Computed values

Sn$_2$ZnHgSb$_4$ (space group I$\bar{4}$, No. 82), Al$_\text{Sn}$ center (site 2 of 2), 1 out of 8 / r2SCAN+rVV10 / substitution energy -0.23 eV
AlSr$_2$GeAs (space group P$\bar{1}$, No. 2), Si$_\text{Ge}$ center, 1 out of 6 / r2SCAN+SOC (remark: doubtful: it includes the strain energy of another functional's geometry) / substitution energy 0.47 eV
YAlCO (space group P63mc), N substituting for C, 1 in 8 / r2SCAN / substitution energy -1.06 eV
Ru$_3$LaBa$_4$O$_{12}$ (space group C2/m, No. 12), Mn$_\text{Ru}$ center (site 1 of 2), 1 out of 6 / r2SCAN+rVV10 (remark: doubtful: it includes the strain energy of another functional's geometry) / substitution energy -3.02 eV
Cu$_5$Ni$_5$Sc$_2$ (space group Pmmm, No. 47), Ti$_\text{Sc}$ center (next to 10 Cu and 8 Ni), 1 out of 4 / MACE-MPA-0 (machine-learned potential) / substitution energy 1.24 eV
AlGa$_4$P$_2$As$_3$ (space group Imm2, No. 44), Bi$_\text{As}$ center (site 2 of 3), 1 out of 15 / r2SCAN / substitution energy 1.66 eV
CuBa$_2$O$_3$ (space group Immm, No. 71), Ce$_\text{Ba}$ center, 1 out of 10 / SG4 (remark: doubtful: it includes the strain energy of another functional's geometry) / substitution energy -2.15 eV
AlB2-type VB2 (space group P6/mmm), Ga substituting for B, 1 in 16 / r2SCAN+SOC (remark: doubtful: it includes the strain energy of another functional's geometry) / substitution energy 4.29 eV